Computed values

According to ωB97M-V/C-PCM//B3LYP-D4, aqueous-phase scission of the indium–nitrogen bond in In(OH)F(H2O)-NHIn(OH)2(H2O) (a molecular model for InN) by HCl (explicit solvation by 3 extra waters, 1 molar etchant in preassociated form, bond from metal to entering group formed first) (remark: this method missed its lab check; includes the metal's uptake of water; the metal may hold too few waters; forms with a further bridge, which can be much lower, were left out) has a relative Gibbs energy of the pre-reactive complex (25 °C, separated reactants as zero) of -100.7 kJ mol⁻¹, a ΔG‡(TS1) vs. separated reactants (In–Cl formation, 25 °C) of -64.0 kJ mol⁻¹, a Gibbs free energy change from the separated reactants to the bond-intact intermediate bearing a new non-water ligand on the metal center at 25 °C of -124.2 kJ mol⁻¹, a ΔG‡(TS2) with respect to the separated reactants for In–N bond scission at 25 °C of -50.4 kJ mol⁻¹ and a ΔG of the product complex vs. separated reactants (25 °C) of -97.4 kJ mol⁻¹.

At the ωB97M-V/SMD//B3LYP-D4 level, the aqueous cleavage of the Si-N bond of Si(NH2)3-N(SiH3)2 (a cluster model of silicon nitride) by H2O2 (keeping its O-O bond) (3 further explicit waters, etchant at 1 mol/L) (remark: this method missed its lab check) shows a relative Gibbs energy of the pre-reactive complex (25 °C, separated reactants as zero) of 16.3 kJ mol⁻¹ and a ΔG of the product complex vs. separated reactants (25 °C) of -19.4 kJ mol⁻¹.

At the ωB97M-V/SMD//B3LYP-D4 level, the aqueous cleavage of the Si-C bond of Si(OH)3-CH(SiH3)2 (a cluster model of SiC or SiCO) by acid hydrolysis with H3O⁺ (3 further explicit waters, etchant at 1 mol/L, dissociative path) (remark: this method missed its lab check; probably too high, as the hydronium must stay beside the bond) shows a relative Gibbs energy of the pre-reactive complex (25 °C, separated reactants as zero) of 30.1 kJ mol⁻¹, a G(TS1) − G(separated reactants) for H transfer at 25 °C of 178.1 kJ mol⁻¹, a Gibbs free energy of the first intermediate (bond intact) relative to the separated reactants at 25 °C of 154.5 kJ mol⁻¹, a Gibbs energy of the second transition state relative to the separated reactants (Si-C breaks, 25 °C) of 162.9 kJ/mol, a G(INT2) − G(separated reactants) at 25 °C (bond cleaved, no new bond in its place) of 127.4 kJ mol⁻¹ and a ΔG of the product complex vs. separated reactants (25 °C) of -41.5 kJ mol⁻¹.

At the PBE0-D3(BJ)/SMD//B3LYP-D4 level, the aqueous cleavage of the Ga-N bond of Ga(OH)2(H2O)-NHGa(OH)2(H2O) (a cluster model of GaN) by HF2⁻ (3 further explicit waters, etchant at 1 mol/L, a path on which the metal first binds the new group) (remark: this method missed its lab check; includes the metal's uptake of water; the metal may hold too few waters; forms with a further bridge, which can be much lower, were left out) shows a relative Gibbs energy of the pre-reactive complex (25 °C, separated reactants as zero) of -12.7 kJ mol⁻¹, a ΔG‡(TS1) vs. separated reactants (Ga–F formation, 25 °C) of 12.1 kJ mol⁻¹, a Gibbs energy change at 25 °C from the separated reactants to the first intermediate (bond uncleaved, metal bearing a new group other than water) of -18.3 kJ mol⁻¹, a ΔG(TS2) vs. separated reactants (Ga–F formation, 2 H transfers, 25 °C) of -3.6 kJ mol⁻¹, a ΔG(separated reactants → Int2) at 25 °C, with the bond still intact and a new ligand other than water on the metal of -31.2 kJ mol⁻¹ and a relative Gibbs energy of TS3 (Ga-N scission, 25 °C, separated reactants = 0) of 24.9 kJ mol⁻¹.

According to r2SCAN-D4/SMD//B3LYP-D4, acidic In–P hydrolysis (cluster: In(OH)2(H2O)-PH2, model for: InP, etchant: aq. H3O⁺) (extra explicit H2O: 3, etchant: 1 mol/L, reaction type: hydrolysis) (remark: this method missed its lab check; includes the metal's uptake of water; the metal may hold too few waters) has a relative Gibbs energy of the pre-reactive complex (25 °C, separated reactants as zero) of -42.1 kJ mol⁻¹, a G(TS1) − G(separated reactants) for H transfer at 25 °C of 43.3 kJ mol⁻¹, a G_INT − ΣG(isolated reactants) at 25 °C for the intact-bond intermediate with nothing new on the metal apart from water of -3.4 kJ mol⁻¹, a ΔG‡(TS2) with respect to the separated reactants for In–P bond scission at 25 °C of 8.2 kJ mol⁻¹ and a ΔG of the product complex vs. separated reactants (25 °C) of 2.0 kJ mol⁻¹.

At the ωB97M-V/SMD//B3LYP-D4 level, OH⁻-mediated Ga–N bond breaking in aqueous [Ga(OH)3–NH2]⁻ (cluster model for GaN under alkaline conditions) (extra explicit H2O: 3, etchant: 1 mol/L, reaction type: hydrolysis) (remark: this method missed its lab check; continuum solvation is poor at so high a charge; includes the metal's uptake of water; the metal may hold too few waters) shows a relative Gibbs energy of the pre-reactive complex (25 °C, separated reactants as zero) of 7.3 kJ mol⁻¹, a ΔG(separated reactants → TS) at 25 °C for Ga–N rupture of 14.2 kJ mol⁻¹ and a ΔG of the product complex vs. separated reactants (25 °C) of -1.3 kJ mol⁻¹.

At the r2SCAN-D4/SMD//B3LYP-D4 level, the oxidation of the Ge–H bond in the germanium cluster model GeH(GeH3)2-H by HO2⁻ in water (no further explicit waters, etchant at 1 mol/L, one-step oxidation) (remark: this method missed its lab check; with so few waters the separated reactants lie too high, so the etchant seems too reactive) shows a relative Gibbs energy of the pre-reactive complex (25 °C, separated reactants as zero) of 23.0 kJ mol⁻¹, a G(TS) − G(separated reactants) at 25 °C for forming Ge-O and H-O while breaking Ge-H and O-O of 52.4 kJ mol⁻¹ and a ΔG of the product complex vs. separated reactants (25 °C) of -349.6 kJ mol⁻¹.

At the ωB97M-V/SMD//B3LYP-D4 level, the aqueous oxidation of the Si-Si bond of SiH(GeH3)2-SiH3 (a cluster model of SiGe) by peracetic acid (3 further explicit waters, etchant at 1 mol/L, one-step oxidation) (remark: this method missed its lab check) shows a relative Gibbs energy of the pre-reactive complex (25 °C, separated reactants as zero) of 22.6 kJ mol⁻¹, a Gibbs energy of the transition state relative to the separated reactants (2 Si-O bonds form, Si-Si breaks, O-O breaks and 2 H transfers, 25 °C) of 114.6 kJ/mol and a ΔG of the product complex vs. separated reactants (25 °C) of -461.7 kJ mol⁻¹.

At the LC-ωPBE-D3(BJ)/SMD//B3LYP-D4 level, the reaction of the HF2⁻ anion with YF2(H2O)–OY(OH)2(H2O) (model compound for Y2O3) that cleaves the Y–O linkage in water (1 M etchant, 3 more waters treated explicitly, bond from the metal to the incoming group forms first) (remark: this method missed its lab check; includes the metal's uptake of water; the metal may hold too few waters; forms with a further bridge, which can be much lower, were left out) shows a relative Gibbs energy of the pre-reactive complex (25 °C, separated reactants as zero) of -83.0 kJ mol⁻¹, a ΔG‡(TS1) vs. separated reactants (Y–F formation, 25 °C) of -57.5 kJ mol⁻¹, a Gibbs energy change at 25 °C from the separated reactants to the first intermediate (bond uncleaved, metal bearing a new group other than water) of -116.3 kJ mol⁻¹, a G(TS2) − ΣG(isolated reactants) for the Y–F bond-forming step at 25 °C of -83.2 kJ mol⁻¹, a ΔG(separated reactants → Int2) at 25 °C, with the bond still intact and a new ligand other than water on the metal of -128.1 kJ mol⁻¹ and a ΔG of the product complex vs. separated reactants (25 °C) of -91.5 kJ mol⁻¹.

According to r2SCAN-D4/SMD//B3LYP-D4, the reaction of the OH⁻ anion with Si(OH)3–GeH3 (model compound for SiGe) that cleaves the Si–Ge linkage in water (3 added explicit waters, c(etchant) = 1 mol/L, along the associative path) (remark: this method missed its lab check) has a relative Gibbs energy of the pre-reactive complex (25 °C, separated reactants as zero) of -22.3 kJ mol⁻¹, a Gibbs free energy of the first transition state (Si-O bond formation and H transfer) relative to the separated reactants at 25 °C of 32.7 kJ mol⁻¹, a G(first intermediate, adduct) − G(separated reactants) at 25 °C of 5.8 kJ mol⁻¹, a ΔG‡(TS2) with respect to the separated reactants for Si–Ge bond scission at 25 °C of 6.9 kJ mol⁻¹, a Gibbs free energy of the second intermediate (bond cleaved, new group on the central atom) relative to the separated reactants at 25 °C of -46.4 kJ mol⁻¹ and a Gibbs free energy of TS3 (H transfer) relative to the separated reactants at 25 °C of -38.1 kJ mol⁻¹.

According to r2SCAN-D4/SMD//B3LYP-D4, the aqueous cleavage of the Si-Si bond of SiH(SiH3)2-SiH3 (a cluster model of silicon) by water (helped by HF) (3 further explicit waters, etchant at 1 mol/L, direct path with no adduct) (remark: this method missed its lab check) has a relative Gibbs energy of the pre-reactive complex (25 °C, separated reactants as zero) of 29.3 kJ mol⁻¹, a ΔG‡ relative to separated reactants (Si-O forming, Si-Si breaking, 5 H transfers, 25 °C) of 147.7 kJ mol⁻¹ and a ΔG of the product complex vs. separated reactants (25 °C) of -15.9 kJ mol⁻¹.

According to LC-ωPBE-D3(BJ)/SMD//B3LYP-D4, hydrolytic Si–O scission by H3O⁺(aq) in Si(OH)3-OPO(OH)2 (PSG cluster model) (3 added explicit waters, c(etchant) = 1 mol/L, along the associative path) (remark: this method missed its lab check; probably too high, as the hydronium must stay beside the bond) has a relative Gibbs energy of the pre-reactive complex (25 °C, separated reactants as zero) of 8.8 kJ mol⁻¹, a G(first intermediate, adduct) − G(separated reactants) at 25 °C of 42.1 kJ mol⁻¹, a ΔG of the second intermediate vs. separated reactants (adduct, 25 °C) of 55.4 kJ mol⁻¹ and a ΔG of the product complex vs. separated reactants (25 °C) of 15.3 kJ mol⁻¹.

According to r2SCAN-D4/SMD//B3LYP-D4, Ge–Sn bond oxidation in Ge(OH)3-SnH3 (GeSn cluster model) by aqueous H2O2 (3 more waters included explicitly, 1 mol dm⁻³ etchant, oxidation proceeds stepwise) (remark: this method missed its lab check) has a relative Gibbs energy of the pre-reactive complex (25 °C, separated reactants as zero) of 15.4 kJ mol⁻¹, a Gibbs free energy of the first transition state (Ge-O bond formation and 3 H transfers) relative to the separated reactants at 25 °C of 68.1 kJ mol⁻¹, a ΔG(separated reactants → intermediate adduct) at 25 °C of 39.4 kJ mol⁻¹, a Gibbs energy of the second transition state relative to the separated reactants (Sn-O forms, Ge-Sn breaks, O-O breaks and 2 H transfers, 25 °C) of 63.6 kJ/mol and a ΔG of the product complex vs. separated reactants (25 °C) of -343.0 kJ mol⁻¹.

According to ωB97M-V/C-PCM//B3LYP-D4, HF-promoted Si–N hydrolysis of the silicon nitride model cluster SiF3-N(SiH3)2 in water (3 added explicit waters, c(etchant) = 1 mol/L, along the associative path) (remark: this method missed its lab check) has a relative Gibbs energy of the pre-reactive complex (25 °C, separated reactants as zero) of 38.6 kJ mol⁻¹, a Gibbs free energy of the first transition state (Si-F bond formation and H transfer) relative to the separated reactants at 25 °C of 40.0 kJ mol⁻¹, a G(first intermediate, adduct) − G(separated reactants) at 25 °C of 6.7 kJ mol⁻¹, a Gibbs free energy of the second transition state (H transfer) relative to the separated reactants at 25 °C of 32.0 kJ mol⁻¹, a ΔG of the second intermediate vs. separated reactants (adduct, 25 °C) of 13.5 kJ mol⁻¹ and a Gibbs energy of the third activated complex (Si-O bond forming) minus the summed Gibbs energies of the individual reactants at 25 °C of 19.0 kJ mol⁻¹.

According to PBE0-D3(BJ)/SMD//B3LYP-D4, hydrolysis of the Si–O bond in the SiO2 cluster model Si(OSiH3)(OH)F-OSiH3 by H2O in aqueous solution (+3 explicit H2O, pure H2O, associative) (remark: this method missed its lab check) has a relative Gibbs energy of the pre-reactive complex (25 °C, separated reactants as zero) of 5.8 kJ mol⁻¹, a ΔG‡(TS1) vs. separated reactants (Si–O formation, 25 °C) of 42.5 kJ mol⁻¹, a G(first intermediate, adduct) − G(separated reactants) at 25 °C of 33.4 kJ mol⁻¹, a Gibbs free energy change from the isolated reactants to the second transition state (involving 3 H transfers) at 25 °C of 55.7 kJ mol⁻¹, a ΔG of the second intermediate vs. separated reactants (adduct, 25 °C) of 46.0 kJ mol⁻¹ and a relative Gibbs energy of TS3 (Si-O scission, 25 °C, separated reactants = 0) of 55.7 kJ mol⁻¹.

According to ωB97M-V/SMD//B3LYP-D4, the aqueous cleavage of the Si-O bond of Si(OH)3-OPO(OH)2 (a cluster model of phosphosilicate glass) by H3PO4 (3 further explicit waters, etchant at 1 mol/L, associative path) (remark: this method missed its lab check) has a relative Gibbs energy of the pre-reactive complex (25 °C, separated reactants as zero) of -2.3 kJ mol⁻¹, a ΔG‡(TS1) vs. separated reactants (Si–O formation, 25 °C) of 18.6 kJ mol⁻¹, a ΔG(separated reactants → intermediate adduct) at 25 °C of 16.8 kJ mol⁻¹, a ΔG‡(TS2) with respect to the separated reactants for Si–O bond scission at 25 °C of 24.9 kJ mol⁻¹ and a ΔG of the product complex vs. separated reactants (25 °C) of 3.0 kJ mol⁻¹.

At the r2SCAN-D4/SMD//B3LYP-D4 level, the aqueous cleavage of the Si-O bond of Si(OSiH3)2(CH3)-OSiH3 (a cluster model of a low-k organosilicate) by water (3 further explicit waters, in pure water, associative path) (remark: this method missed its lab check) shows a relative Gibbs energy of the pre-reactive complex (25 °C, separated reactants as zero) of 24.0 kJ mol⁻¹, a Gibbs free energy of the first transition state (Si-O bond formation and 2 H transfers) relative to the separated reactants at 25 °C of 98.5 kJ mol⁻¹, a G(first intermediate, adduct) − G(separated reactants) at 25 °C of 94.3 kJ mol⁻¹, a ΔG of the second intermediate vs. separated reactants (adduct, 25 °C) of 93.0 kJ mol⁻¹, a G_rel of TS3 (breaking Si···O bond, 3 H transfers, zero at separated reactants, 25 °C) of 95.1 kJ mol⁻¹ and a ΔG of the product complex vs. separated reactants (25 °C) of 24.7 kJ mol⁻¹.

According to PBE0-D3(BJ)/SMD//B3LYP-D4, the Si–O cleavage reaction Si(OSiH3)2(CH3)–OSiH3 + OH⁻ + N(CH3)4⁺ in water (cluster model of low-κ OSG) (microsolvated by 3 additional H2O, c(preassociated etchant) = 1 mol/L, associative path) (remark: this method missed its lab check) has a relative Gibbs energy of the pre-reactive complex (25 °C, separated reactants as zero) of 31.2 kJ mol⁻¹, a ΔG‡(TS1) vs. separated reactants (Si–O formation, 25 °C) of 59.9 kJ mol⁻¹, a ΔG(separated reactants → intermediate adduct) at 25 °C of 23.5 kJ mol⁻¹, a ΔG‡(TS2) with respect to the separated reactants for Si–O bond scission at 25 °C of 39.2 kJ mol⁻¹ and a ΔG of the product complex vs. separated reactants (25 °C) of -13.7 kJ mol⁻¹.

At the ωB97M-V/SMD//B3LYP-D4 level, aqueous-phase scission of the zirconium–oxygen bond in ZrF3-OZr(OH)3 (a molecular model for ZrO2) by HCl (explicit solvation by 3 extra waters, 1 molar etchant in preassociated form, bond from metal to entering group formed first) (remark: this method missed its lab check; includes the metal's uptake of water; the metal may hold too few waters; forms with a further bridge, which can be much lower, were left out) shows a relative Gibbs energy of the pre-reactive complex (25 °C, separated reactants as zero) of -104.9 kJ mol⁻¹, a ΔG‡(TS1) vs. separated reactants (Zr–Cl formation, 25 °C) of -85.5 kJ mol⁻¹, a Gibbs free energy change from the separated reactants to the bond-intact intermediate bearing a new non-water ligand on the metal center at 25 °C of -137.9 kJ mol⁻¹, a ΔG‡(TS2) with respect to the separated reactants for Zr–O bond scission at 25 °C of -80.6 kJ mol⁻¹ and a ΔG of the product complex vs. separated reactants (25 °C) of -93.9 kJ mol⁻¹.

According to LC-ωPBE-D3(BJ)/SMD//B3LYP-D4, the aqueous cleavage of the Ti-O bond of Ti(OH)3-OSi(OH)3 (a cluster model of a silicate of Ti) by F⁻ (3 further explicit waters, etchant at 1 mol/L, a path on which the metal first binds the new group) (remark: this method missed its lab check; includes the metal's uptake of water; the metal may hold too few waters; forms with a further bridge, which can be much lower, were left out) has a relative Gibbs energy of the pre-reactive complex (25 °C, separated reactants as zero) of 2.6 kJ mol⁻¹, a ΔG‡(TS1) vs. separated reactants (Ti–F formation, 25 °C) of 19.5 kJ mol⁻¹, a Gibbs energy change at 25 °C from the separated reactants to the first intermediate (bond uncleaved, metal bearing a new group other than water) of -22.5 kJ mol⁻¹, a Gibbs free energy change from the isolated reactants to the second transition state (involving 2 H transfers) at 25 °C of 22.1 kJ mol⁻¹, a ΔG(separated reactants → Int2) at 25 °C, with the bond still intact and a new ligand other than water on the metal of 7.5 kJ mol⁻¹ and a relative Gibbs energy of TS3 (Ti-O scission, 25 °C, separated reactants = 0) of 14.1 kJ mol⁻¹.

At the PBE0-D3(BJ)/SMD//B3LYP-D4 level, the Ge-H cleavage reaction between the HF2⁻ anion and SiGe in aqueous media (cluster model: Ge(SiH3)F2-H) (3 added explicit waters, c(etchant) = 1 mol/L, along the associative path) (remark: this method missed its lab check) shows a relative Gibbs energy of the pre-reactive complex (25 °C, separated reactants as zero) of 20.4 kJ mol⁻¹, a G(first intermediate, adduct) − G(separated reactants) at 25 °C of 12.7 kJ mol⁻¹, a ΔG of the second intermediate vs. separated reactants (adduct, 25 °C) of 62.7 kJ mol⁻¹, a Gibbs energy of the third transition state relative to the separated reactants (Ge-H breaks and H transfer, 25 °C) of 102.0 kJ/mol and a ΔG of the product complex vs. separated reactants (25 °C) of -11.3 kJ mol⁻¹.

According to LC-ωPBE-D3(BJ)/SMD//B3LYP-D4, the cleavage of the Si–O bond by aqueous F⁻ in the Si(OH)3-OSi(OH)3 cluster model of SiO2 (2 added explicit waters, c(etchant) = 1 mol/L, along the associative path) (remark: this method missed its lab check) has a relative Gibbs energy of the pre-reactive complex (25 °C, separated reactants as zero) of -15.9 kJ mol⁻¹, a ΔG‡(TS1) vs. separated reactants (Si–F formation, 25 °C) of 21.6 kJ mol⁻¹, a ΔG(separated reactants → intermediate adduct) at 25 °C of 3.0 kJ mol⁻¹, a ΔG‡(TS2) with respect to the separated reactants for Si–O bond scission at 25 °C of 48.2 kJ mol⁻¹ and a ΔG of the product complex vs. separated reactants (25 °C) of 20.4 kJ mol⁻¹.

At the ωB97M-V/C-PCM//B3LYP-D4 level, the acid-hydrolytic rupture of the Si–N linkage of Si(NH2)3-N(SiH3)2 (a molecular model of silicon nitride) by H3O⁺ in aqueous media (3 added explicit waters, c(etchant) = 1 mol/L, along the associative path) (remark: this method missed its lab check) shows a relative Gibbs energy of the pre-reactive complex (25 °C, separated reactants as zero) of -23.0 kJ mol⁻¹, a ΔG‡(TS1) vs. separated reactants (Si–O formation, 25 °C) of -6.7 kJ mol⁻¹, a G(first intermediate, adduct) − G(separated reactants) at 25 °C of -21.7 kJ mol⁻¹, a Gibbs free energy change from the isolated reactants to the second transition state (involving 3 H transfers) at 25 °C of 7.8 kJ mol⁻¹, a ΔG of the second intermediate vs. separated reactants (adduct, 25 °C) of -78.0 kJ mol⁻¹ and a Gibbs free energy at 25 °C of the 3rd activated complex (Si-O bond making plus 2 hydrogen transfers) minus that of the isolated reactants of -8.3 kJ mol⁻¹.

According to PBE0-D3(BJ)/SMD//B3LYP-D4, the aqueous oxidation of the Si-Ge bond of Si(GeH3)3-GeH3 (a cluster model of SiGe) by HO2⁻ (3 further explicit waters, etchant at 1 mol/L, multistep oxidation) (remark: this method missed its lab check) has a relative Gibbs energy of the pre-reactive complex (25 °C, separated reactants as zero) of 18.2 kJ mol⁻¹, a ΔG‡(TS1) vs. separated reactants (Si–O formation, 25 °C) of 47.7 kJ mol⁻¹, a ΔG(separated reactants → intermediate adduct) at 25 °C of 32.4 kJ mol⁻¹, a ΔG‡ of TS2 measured from the separated reactants at 25 °C (Ge–O formation with Si–Ge and O–O scission) of 64.5 kJ mol⁻¹ and a ΔG of the product complex vs. separated reactants (25 °C) of -380.3 kJ mol⁻¹.

According to LC-ωPBE-D3(BJ)/SMD//B3LYP-D4, the aqueous cleavage of the Si-H bond of Si(SiH3)(CH3)(OH)-H (a cluster model of silicon with carbon) by water (+3 explicit H2O, pure H2O, associative) (remark: this method missed its lab check) has a relative Gibbs energy of the pre-reactive complex (25 °C, separated reactants as zero) of 12.7 kJ mol⁻¹, a ΔG(separated reactants → intermediate adduct) at 25 °C of 114.7 kJ mol⁻¹, a relative Gibbs free energy of transition state 2 at 25 °C (Si–H bond cleavage plus 2 H transfers, separated reactants = 0) of 118.8 kJ mol⁻¹ and a ΔG of the product complex vs. separated reactants (25 °C) of -68.3 kJ mol⁻¹.

According to PBE0-D3(BJ)/SMD//B3LYP-D4, the aqueous cleavage of the Si-C bond of SiF3-CH2SiH3 (a cluster model of SiC or SiCO) by HF (3 further explicit waters, etchant at 1 mol/L, associative path) (remark: this method missed its lab check) has a relative Gibbs energy of the pre-reactive complex (25 °C, separated reactants as zero) of 31.0 kJ mol⁻¹, a Gibbs free energy of the first transition state (Si-F bond formation and H transfer) relative to the separated reactants at 25 °C of 43.0 kJ mol⁻¹, a ΔG(separated reactants → intermediate adduct) at 25 °C of 17.6 kJ mol⁻¹, a Gibbs energy of the second transition state relative to the separated reactants (Si-O forms, Si-C breaks and 2 H transfers, 25 °C) of 139.4 kJ/mol and a ΔG of the product complex vs. separated reactants (25 °C) of -55.1 kJ mol⁻¹.

At the LC-ωPBE-D3(BJ)/SMD//B3LYP-D4 level, HF-induced Si–O scission in the Si(SiH3)3-OH cluster model of silicon under aqueous conditions (3 added explicit waters, c(etchant) = 1 mol/L, along the associative path) (remark: this method missed its lab check) shows a relative Gibbs energy of the pre-reactive complex (25 °C, separated reactants as zero) of 18.4 kJ mol⁻¹, a Gibbs free energy of the first transition state (Si-F bond formation and 2 H transfers) relative to the separated reactants at 25 °C of 70.9 kJ mol⁻¹, a ΔG(separated reactants → intermediate adduct) at 25 °C of 67.9 kJ mol⁻¹ and a ΔG of the product complex vs. separated reactants (25 °C) of 12.0 kJ mol⁻¹.

According to PBE0-D3(BJ)/SMD//B3LYP-D4, aqueous-phase Si–Ge bond scission in the SiGe model cluster Si(GeH3)(OH)2-GeH3 by H2O with the assistance of ethylenediamine (EDA) (3 added explicit waters, c(etchant) = 1 mol/L, along the associative path) (remark: this method missed its lab check) has a relative Gibbs energy of the pre-reactive complex (25 °C, separated reactants as zero) of -8.1 kJ mol⁻¹, a Gibbs free energy of the first transition state (Si-O bond formation and H transfer) relative to the separated reactants at 25 °C of 35.5 kJ mol⁻¹, a G(first intermediate, adduct) − G(separated reactants) at 25 °C of 22.6 kJ mol⁻¹, a Gibbs free energy of the second intermediate (bond cleaved, new group on the central atom) relative to the separated reactants at 25 °C of -23.3 kJ mol⁻¹, a Gibbs free energy of TS3 (H transfer) relative to the separated reactants at 25 °C of -8.4 kJ mol⁻¹ and a ΔG of the product complex vs. separated reactants (25 °C) of -84.9 kJ mol⁻¹.

According to ωB97M-V/SMD//B3LYP-D4, the aqueous cleavage of the Ge-Si bond of GeH-Si at a corner of a ten-atom cage cut from silicon and capped with H, as on a (111) face, with Si elsewhere (a cluster model of SiGe) by F⁻ (3 further explicit waters, etchant at 1 mol/L, direct path with no adduct) (remark: this method missed its lab check) has a relative Gibbs energy of the pre-reactive complex (25 °C, separated reactants as zero) of 31.9 kJ mol⁻¹, a Gibbs energy of the first transition state relative to the separated reactants (Ge-F forms, Ge-O forms and Ge-Si breaks, 25 °C) of 163.3 kJ/mol, a relative Gibbs energy ΔG of the intermediate (bond cleaved, incoming group bound to the central atom, 25 °C, separated reactants as zero) of 153.1 kJ mol⁻¹, a Gibbs free energy of the second transition state (H transfer) relative to the separated reactants at 25 °C of 169.2 kJ mol⁻¹ and a ΔG of the product complex vs. separated reactants (25 °C) of 67.4 kJ mol⁻¹.

According to r2SCAN-D4/SMD//B3LYP-D4, the aqueous cleavage of the Ge-O bond of Ge(OH)2F-OSiH3 (a cluster model of SiGe's oxide) by H3PO4 (3 further explicit waters, etchant at 1 mol/L, associative path) (remark: this method missed its lab check) has a relative Gibbs energy of the pre-reactive complex (25 °C, separated reactants as zero) of 7.0 kJ mol⁻¹, a ΔG‡(TS1) vs. separated reactants (Ge–O formation, 25 °C) of 16.8 kJ mol⁻¹, a G(first intermediate, adduct) − G(separated reactants) at 25 °C of -14.8 kJ mol⁻¹, a Gibbs free energy of the second transition state (H transfer) relative to the separated reactants at 25 °C of 2.8 kJ mol⁻¹, a ΔG of the second intermediate vs. separated reactants (adduct, 25 °C) of 6.1 kJ mol⁻¹ and a relative Gibbs energy of TS3 (Ge-O scission, 25 °C, separated reactants = 0) of 35.7 kJ mol⁻¹.

According to LC-ωPBE-D3(BJ)/SMD//B3LYP-D4, the wet-etch step in which H3PO4 in water breaks the Ge-F bond of Ge(OH)3-F (3 added explicit waters, c(etchant) = 1 mol/L, along the associative path) (remark: this method missed its lab check) has a relative Gibbs energy of the pre-reactive complex (25 °C, separated reactants as zero) of 18.5 kJ mol⁻¹, a Gibbs free energy of the first transition state (Ge-O bond formation and 2 H transfers) relative to the separated reactants at 25 °C of 33.0 kJ mol⁻¹, a ΔG(separated reactants → intermediate adduct) at 25 °C of 1.5 kJ mol⁻¹, a free energy of the second transition state (Ge–F bond breaking and hydrogen transfer) with respect to the isolated reactants at 25 °C of 38.4 kJ mol⁻¹ and a ΔG of the product complex vs. separated reactants (25 °C) of 28.1 kJ mol⁻¹.

According to ωB97M-V/SMD//B3LYP-D4, the reaction of the HF2⁻ anion with Si(GeH3)2F–GeH3 (model compound for SiGe) that cleaves the Si–Ge linkage in water (3 added explicit waters, c(etchant) = 1 mol/L, along the associative path) (remark: this method missed its lab check) has a relative Gibbs energy of the pre-reactive complex (25 °C, separated reactants as zero) of 19.6 kJ mol⁻¹, a G(first intermediate, adduct) − G(separated reactants) at 25 °C of 18.3 kJ mol⁻¹, a Gibbs free energy of the second intermediate (bond cleaved, new group on the central atom) relative to the separated reactants at 25 °C of 49.2 kJ mol⁻¹ and a ΔG of the product complex vs. separated reactants (25 °C) of -86.1 kJ mol⁻¹.